DFT results

- Fe3VO6 [C2]: r²SCAN+U calculated smallest direct band-gap energy Eg,dir 1.00 eV
- MgInAlTe4 (magnesium indium aluminum telluride) [I-4]: HSEsol calculated smallest direct band-gap energy Eg,dir 2.39 eV, density ρ 4.80 g/cm^3, energy relative to the most stable decomposition products 0 meV per atom
- KAuF4 [I41/a]: GGA-PBE calculated smallest direct band-gap energy Eg,dir 2.67 eV
- Na2HgMoF4 (sodium mercury molybdenum fluoride) [I4/mmm]: HSE calculated smallest direct band-gap energy Eg,dir 1.78 eV, density ρ 4.32 g/cm^3
- CsMg4Sb3 (cesium magnesium antimonide) [P4/mmm]: GGA-PBE calculated smallest direct band-gap energy Eg,dir 1.05 eV
- NbSiCl8 [Immm]: HSE calculated smallest direct band-gap energy Eg,dir 2.18 eV
- Sr3Al2P4 [C2/c]: HSE calculated smallest direct band-gap energy Eg,dir 1.95 eV
- Ba2YBiO6 (barium yttrium bismuth oxide) [R-3]: r²SCANh calculated smallest direct band-gap energy Eg,dir 3.75 eV, density ρ 7.06 g/cm^3, energy relative to the most stable decomposition products -96 meV per atom
- Cu2AlBSe4 [Pc]: r²SCAN calculated smallest direct band-gap energy Eg,dir 1.95 eV
- LiAlW2O8 (lithium aluminum tungsten oxide) [P2]: r²SCAN calculated smallest direct band-gap energy Eg,dir 3.69 eV
- Cs4CdSe3 (cesium cadmium selenide) [P-6]: r²SCAN calculated smallest direct band-gap energy Eg,dir 2.22 eV
- Li2ZrS3 (lithium zirconium sulfide) [C2/c]: HSE calculated smallest direct band-gap energy Eg,dir 2.05 eV
- Sc2BrCl2 [C2/m]: r²SCAN calculated smallest direct band-gap energy Eg,dir 0.80 eV
- CuZn3BS5 [P1]: HSEsol calculated smallest direct band-gap energy Eg,dir 3.29 eV, density ρ 4.22 g/cm^3
- Nb2I5Br3 [P1]: HSE calculated smallest direct band-gap energy Eg,dir 1.37 eV
- Cs2Si2S5 [C2]: HSE calculated smallest direct band-gap energy Eg,dir 4.41 eV